| compound | symmetry | system | theory | result |
|---|---|---|---|---|
| Ag<sub>3</sub>CuBr<sub>8</sub> | R-3m, #166 | external pressure of 1 GPa | GFN1-xTB (tight binding) | DOS near E<sub>F</sub> (about ±0.4 eV) 0.741 states/eV per atom |
| CaCoIn | Pnma, #62 | external pressure of 0.5 GPa | DFT (PBEsol) | DOS near E<sub>F</sub> (about ±0.4 eV) 0.992 states/eV per atom |
| Hf<sub>2</sub>Ta<sub>2</sub>S<sub>5</sub>Se<sub>3</sub> | P3m1, #156 | external pressure of 6 GPa | r2SCAN+D3(BJ) | DOS near E<sub>F</sub> (about ±0.4 eV) 0.316 states/eV per atom |
| Ni7Ge2Si2 | P3m1 | - | vdW-DF-C09 | DOS near E<sub>F</sub> (about ±0.4 eV) 0.526 states/eV per atom |
| NbWSe<sub>5</sub> | P2<sub>1</sub>/m, #11 | (100)-plane biaxial strain: +2.4%, cell clamped out of plane | r2SCAN+rVV10 | DOS near E<sub>F</sub> (about ±0.4 eV) 0.185 states/eV per atom; strain energy 11.86 meV per atom; mean in-plane stress σ<sub>∥</sub> (positive = tensile) 3.503 GPa |
| NbCrW<sub>4</sub>CN<sub>5</sub> | Pm, #6 | - | r2SCAN meta-GGA | DOS near E<sub>F</sub> (about ±0.4 eV) 0.306 states/eV per atom; spin polarisation in the vicinity of the Fermi level 24.32 %; largest single-site spin moment (m<sub>max</sub>) 2.520 Bohr magnetons |
| Ag<sub>3</sub>AlF<sub>8</sub> | C222, #21 | +2% [100] uniaxial strain, lateral dimensions fixed | r2SCAN-L | DOS near E<sub>F</sub> (about ±0.4 eV) 0.532 states/eV per atom |
| Mo<sub>2</sub>TiPtSe<sub>8</sub> | P2/m, #10 | external pressure of 2 GPa | rev-vdW-DF2 | DOS near E<sub>F</sub> (about ±0.4 eV) 0.660 states/eV per atom |
| MnRhCoAl | F-43m | - | HSE06 hybrid DFT | DOS near E<sub>F</sub> (about ±0.4 eV) 0.413 states/eV per atom; spin polarisation in the vicinity of the Fermi level -44.36 %; largest single-site spin moment (m<sub>max</sub>) 3.847 Bohr magnetons |
| IrSnTe<sub>4</sub> | C2/m, #12 | - | HISS | DOS near E<sub>F</sub> (about ±0.4 eV) 0.362 states/eV per atom |
| Pd<sub>2</sub>Pt<sub>7</sub>AuAg | Cm, #8 | (010)-plane biaxial strain: +1%, cell clamped out of plane | r2SCAN-L | DOS near E<sub>F</sub> (about ±0.4 eV) 1.310 states/eV per atom |
| V<sub>3</sub>SnO<sub>8</sub> | P2, #3 | (100) biaxial strain, ε = +2.25% | PBEsol+SOC | DOS near E<sub>F</sub> (about ±0.4 eV) 0.457 states/eV per atom; largest single-site spin moment (m<sub>max</sub>) 1.165 Bohr magnetons; magnitude of the largest atomic orbital magnetic moment 0.024 Bohr magnetons |